crystal; space group; system; method; remark; Hf-177 isotropic HFCC [MHz]; axial part (A∥ − A_iso)/2 of the ¹⁷⁷Hf hyperfine tensor [MHz]
hafnium oxide; Pca21, no. 29; C_O-C_O, charge -1, spin 1/2, on the O site with 4 Hf at a mean 2.18 Å and the O site with 4 Hf at a mean 2.18 Å, about C1 symmetry, nucleus: Hf with 6 O at 2.05 to 2.42 Å and 1 C at 2.52 Å, 2.52 Å from the atom with the most spin; PBEsol on HSE06 geometries; "hardly checked against measurements for such a metal; the electron may be partly the host's own; the orbital term is left out, and may be large; the isotropic part lacks core polarization"; 44.2; 5.90
HfZrO4; Pc; Al on Hf's site next to Sc on Hf's site, polar orthorhombic phase, Hf and Zr in alternate (001) planes, charge -1, spin 1/2, about C1 symmetry, nucleus: Hf with 7 O at 2.05 to 2.25 Å, 3.65 Å from the atom with the most spin; PBEsol on HSE06 geometries; "this charge is never the stable one; the isotropic part lacks core polarization"; -8.31; 0.25